{"formula": "VMgPO₆", "sg": "Cm, #8", "xc": "DFT (LDA)", "calculated band gap [eV]": 2.1}
{"formula": "Sr₂BaP₂O₈", "sg": "R3̄m, #166", "case": "neutral point defect V_{Sr}, supercell of 26 atoms", "xc": "DFT-PBE", "net spin magnetization integrated over the cell [Bohr magnetons]": 2, "highest spin magnetic moment among all atomic sites [Bohr magnetons]": 0.219}